Computed values

## hexagonal Hf1 Mo1 Pb2 S4 in P$\bar{6}$m2, No. 187, neutral vacant Mo site (VMo), periodic cell with 32 atoms
GGA-PBE results
density of states within about 0.4 eV of the Fermi energy: 0.523 states/eV per atom

## rhombohedral Al2 C3 Ta5 in R$\bar{3}$m, No. 166
SCAN results
density of states within about 0.4 eV of the Fermi energy: 0.222 states/eV per atom

## HfTi3N4 in Cmmm, Pb substituting for Ti (site 2 of 2), 16.7% Pb
r²SCAN results
density of states within about 0.4 eV of the Fermi energy: 0.480 states/eV per atom

## tetragonal As3 Se1 Zr2 in P4mm, No. 99, Cl substituting for Se (ClSe), 1 out of 4
GGA-PBEsol results
density of states within about 0.4 eV of the Fermi energy: 0.280 states/eV per atom

## hexagonal Nb1 Se4 W1 in P$\bar{6}$m2, No. 187, neutral vacant Nb site (VNb), periodic cell with 24 atoms
GFN1-xTB (tight binding) results
density of states within about 0.4 eV of the Fermi energy: 0.581 states/eV per atom

## tetragonal Bi1 Rb1 Tl2 in I4/mmm, No. 139, neutral vacant Tl site (VTl), biaxially strained by -0.8% in the (001) plane, cell of 32 atoms
GGA-PBEsol results
density of states within about 0.4 eV of the Fermi energy: 0.285 states/eV per atom

## tetragonal Mo1 O6 Re1 in P4/nmm, No. 129, Ta substituting for Re (TaRe), 1 out of 4
GGA-PBE results
density of states within about 0.4 eV of the Fermi energy: 0.149 states/eV per atom

## Fe3Co2Ni in P4/mmm, neutral Ni vacancy, 24-atom cell
GGA-PBEsol results
density of states within about 0.4 eV of the Fermi energy: 0.993 states/eV per atom
spin polarization near the Fermi level: -69.62 %
net spin magnetic moment per cell: 48.66 μ_B
maximum local spin moment: 2.721 μ_B

## monoclinic Ge5 Sb4 Sn3 in P2, No. 3
GGA-PBE results
density of states within about 0.4 eV of the Fermi energy: 0.484 states/eV per atom

## CaF2-type NiSi$_{2}$, neutral vacant Ni site (VNi), periodic cell with 24 atoms
AM05 results
density of states within about 0.4 eV of the Fermi energy: 0.290 states/eV per atom

## PdSe2 in Pa-3
r²SCAN results
density of states within about 0.4 eV of the Fermi energy: 0.541 states/eV per atom

## Nb2 Pd1 S1 Se5, 2D sheet
GGA-PBE results
density of states within about 0.4 eV of the Fermi energy: 0.205 states/eV per atom
enthalpy of mixing from the two-dimensional end members PdNb$_{2}$S$_{6}$ and PdNb$_{2}$Se$_{6}$ of the same structure type: -2.065 meV atom⁻¹

## rhombohedral Ge2 Si2 Sn1 in R3m, No. 160, Ga substituting for Ge (GaGe) (next to 4 Ge), Ga doping level: 25%
PBE+D3(BJ) results
density of states within about 0.4 eV of the Fermi energy: 0.193 states/eV per atom

## SnGe5 in C2/m, As substituting for Sn, 25% As
DFT-LDA results
density of states within about 0.4 eV of the Fermi energy: 0.126 states/eV per atom

## AgPd3 in Pm-3m
GGA-PBE results
density of states within about 0.4 eV of the Fermi energy: 0.973 states/eV per atom
Hill shear modulus: 42.40 GPa
VRH Young's modulus: 115.8 GPa
ν$_{VRH}$: 0.365
speed of sound (longitudinal, polycrystalline): 4.227 km/s
v$_{t}$ (polycrystal): 1.947 km/s

## rhombohedral Ir1 Pt1 in R$\bar{3}$m, No. 166, neutral vacant Pt site (VPt), periodic cell with 32 atoms
optB88-vdW results
density of states within about 0.4 eV of the Fermi energy: 1.247 states/eV per atom